## P212121 BaSiO3(001) on I-42d CuGaS2(103)
r2SCAN+rVV10 with HSE06 band edges results
ΔE$_{v}$ (BaSiO$_{3}$ relative to CuGaS$_{2}$): -2.69 eV
ΔE$_{c}$ (BaSiO$_{3}$ relative to CuGaS$_{2}$): 1.59 eV

## TiB$_{2}$(0001) on top of Cs$_{2}$GeF$_{6}$(111), coincidence cell 3
r2SCAN+rVV10 results
d$_{min}$ (film–substrate): 3.26 Å
interface dipole: 0.610 eV

## MoO$_{3}$(100) on top of cubic ZnS(110)
r2SCAN+rVV10 results
separation work: 0.301 J m-2
d$_{min}$ (film–substrate): 2.20 Å
interface dipole: 0.363 eV

## Pnma GdGaO3(001) on Pm-3m SrTiO3(110)
r2SCAN+rVV10 with HSE06 band edges results
remark: 4f levels left out
ΔE$_{v}$ (GdGaO$_{3}$ relative to SrTiO$_{3}$): -0.108 eV
ΔE$_{c}$ (GdGaO$_{3}$ relative to SrTiO$_{3}$): 2.38 eV

## Be/InAlP$_{2}$(110) Schottky junction
r2SCAN with HSE06 band edges results
remark: this method failed a lab check: a barrier's change between two contacts on one III–V crystal; this method failed a lab check: a barrier's change between two nitrides or other such compounds on Si or Ge
electron barrier height: 0.968 eV
hole barrier height: 1.26 eV

## Hf3Rh2C2 (P-3m1)
r2SCAN results
mean atomic volume: 14 Å³/atom

## Pd(100)/NaCl(100) interface
r2SCAN+rVV10 with HSE06 band edges results
remark: this method failed a lab check: a barrier's change between two metals on one substrate
electron barrier height: 2.47 eV
hole barrier height: 4.21 eV

## Ho/AlP(110) Schottky junction
r2SCAN with HSE06 band edges results
remark: this method failed a lab check: a barrier's change between two contacts on one III–V crystal; this method failed a lab check: a barrier's change between two nitrides or other such compounds on Si or Ge; 4f levels left out
electron barrier height: 0.393 eV
hole barrier height: 1.86 eV

## TlCl(110) on top of c-BN(110)
r2SCAN+rVV10 results
separation work: 0.385 J m-2
d$_{min}$ (film–substrate): 2.05 Å
interface dipole: -0.891 eV

## Ti$_{6}$AlSn (P$\bar{6}$m2)
r2SCAN results
formation energy per atom: -0.3 eV atom⁻¹

## vertical WSeS/MoS$_{2}$ heterostructure of monolayers
HSE06 with r2SCAN's spin-orbit shift results
calculated energy gap of MoS$_{2}$: 2.07 eV
calculated energy gap of WSeS: 1.90 eV

## Y$_{5}$Al$_{2}$Bi$_{2}$ (Cmce)
r2SCAN results
adhesion work on the Mg(0001) surface (r2SCAN meta-GGA): 0.70 J m-2
interface energy γ$_{int}$ with the (0001) face of magnesium from r²SCAN: 0.54 J m-2
adhesion-to-cohesion ratio for contact with magnesium (0001) at the r²SCAN level: 0.572